We ran DFT (PBEsol) on Al_Zr–V_Zr defect complex in orthorhombic ZrAl (space group Cmcm, No. 63) (remark: the same calculation in r2SCAN missed its lab check on diffusion in compounds; its lowest form is Al vacancy plus 2 × Al on Zr's site) and found that its transition-state energy for migration along the c axis, referenced to the unreconstructed defect is 1.46 eV. We ran HSE06 hybrid DFT on a nitrogen antisite on the silicon site in beta-Si3N4 (space group P6_3/m, No. 176) (net spin 1 μB at charge 0 and 0 μB at charge -1, in a metastable form at charge 0) (remark: such barriers missed their lab check, and real ones can be far lower) and found that its Marcus barrier for valence-band hole capture by the -1 charge state is 0.19 eV. When the gas-phase dissociative electron attachment e⁻ + AlH3(PMe3) → AlH3⁻ + PMe3 is calculated with CCSD(T)//ωB97X-D3(BJ) (remark: not checked against measurements), the thermodynamic energy threshold E_thr at 0 K is 0.72 eV. We ran rev-vdW-DF2 on the reaction Mo(cyclo[C(CH2)CHCHCHCHCH])(PhMe)* → Mo(PhMe)* + cyclo[C(CH2)CHCHCHCHCH]* on Mo(110) (remark: the saddle has no imaginary mode on a rigid slab; the barrier may be far too high, as the path may not begin at the reactant's lowest pose) and found that its r(Mo···C) of the scissile bond in the transition structure is 3.10 Å, its net Bader charge on the adsorbate in the activated complex is -1.84 e and its ΔZPE‡ (forward) is 0.02 eV. When solid Al(C14H22N5)(Me)2 (C14H22N5 has SMILES Cc1cc(C)n(CC[N-]CCn2nc(C)cc2C)n1) (molecular crystal, space group P21/c, 4 formula units per primitive cell) is calculated with rev-vdW-DF2, the dens. is 1.198 g/cm3 and the unique-axis cell parameter is 9.466 Å. We ran harmonic transition-state theory on RPBE//rev-vdW-DF2 on SiO* dissociation to O* and Si* on the Al-terminated Al3Ti(110) surface (remark: no saddle, as the path falls straight to the products) and found that its log10 of the reverse reaction rate per site in s⁻¹ at unit coverages and 300 °C is 4.7 and its log10 of the fraction of gas-phase collisions with the surface that lead to reaction at 300 °C is 0.0. When WOF4 + BH3 → WH(BH2O)F4 (addition, gas phase) is calculated with transition-state theory with Eckart tunneling on PBE0-D3(BJ)//ωB97X-D3(BJ) (remark: not checked against measurements; overstated, as the saddle lies below the reactants; may be far slower at low pressure), the log₁₀ of the rate coefficient in cm³ molecule⁻¹ s⁻¹ at 100 °C in the high-pressure limit is -12.5, the log₁₀ of the rate coefficient in cm³ molecule⁻¹ s⁻¹ at 200 °C in the high-pressure limit is -12.6, the log₁₀ of the rate coefficient in cm³ molecule⁻¹ s⁻¹ at 300 °C in the high-pressure limit is -12.6 and the log₁₀ of the rate coefficient in cm³ molecule⁻¹ s⁻¹ at 400 °C in the high-pressure limit is -12.6. When orthorhombic TiSi2 (space group Cmcm, No. 63) (stoichiometric crystal) is calculated with PBEsol + transition-state theory with r2SCAN vibrations (remark: the same calculation in r2SCAN missed its lab check on diffusion in compounds; leaves out a mechanism that could be faster; a lower path may exist), the Arrhenius activation energy of the b-axis net-transport diffusion coefficient (not the tracer one) of Si at 300 °C is 2.75 eV, the log₁₀ of the b-axis Si diffusivity for net mass transport (not the tracer diffusivity) in cm²/s at 100 °C is -37.6, the log₁₀ of the b-axis Si diffusivity for net mass transport (not the tracer diffusivity) in cm²/s at 300 °C is -24.7 and the log₁₀ of the b-axis Si diffusivity for net mass transport (not the tracer diffusivity) in cm²/s at 400 °C is -21.1. When the reaction SiH2I2 → SiH2I* + I* at a full inhibitor layer of aniline (bound by aniline → C6H6N* + ½ H2; 5.4 per nm²), less one molecule per cell, on clean Cu(111) surface (1.48 nm² cell, gas at 10 Pa) is calculated with transition-state theory on rev-vdW-DF2//r2SCAN+rVV10 (remark: not checked against measurements; from a constrained structure, not a true saddle; the product can fall back, so it assumes a further step that takes 1 s; the top may be a constrained point on the way into the layer; with estimated vibrations), the log10(net TOF / s⁻¹) at 250 °C, without competing reactions is -12.5, the log10(net TOF / s⁻¹) at 400 °C, without competing reactions is -12.5 and the log10(net TOF / s⁻¹) at 550 °C, without competing reactions is -12.4. We ran r2SCAN with a full core hole on an O atom (neighbours In at 1.97 Å (which has 5 O), In at 2.08 Å (6 O), In at 2.12 Å (6 O); 3.8 Å from the defect) at an O vacancy (charge +2; the missing O was bonded to 3 In and 1 Zn; nearest metals In at 2.1 Å, Zn at 2.5 Å, In at 2.6 Å, In at 2.6 Å and In at 3.5 Å) in amorphous In-Zn oxide (In:Zn = 1:1) (1 eV broadening, energy scale calibrated to ZnO's measured peak) (remark: not checked against measurements; a learned potential made the glass; includes a lasting rearrangement of the glass) and found that its σ_peak (O K-edge absorption, 1st of 3 peaks) is 1.03 Mb, its X-ray absorption cross-section σ at the 2nd of 3 O K-edge peaks is 0.66 Mb and its σ_abs at the 3rd of 3 O K-edge peaks is 0.55 Mb. When a free-standing (001) slab of monoclinic (P21/c) ZrO2 with 6 cation layers (at +3% biaxial strain, bare) is calculated with HSE06 on r2SCAN+rVV10 geometries (remark: this method missed its lab check; the k-mesh can miss a band edge), the bulk-referenced ionization potential (average of the two surfaces) is 8.09 eV. We ran ωB97M-V//ωB97X-D3(BJ) on the gas-phase dissociation ZrF4(PMe3)⁻ → ZrF4⁻ + PMe3 (remark: not checked against measurements; the ion is at best metastable; a dipole-bound anion wouldn't show in this basis) and found that its dissociation energy at 0 K is 0.27 eV.